Simulation summary

## Co2Sr2O5 in C2, no. 5
r2SCAN+U results
magnetic moment: 0.0 μB per atom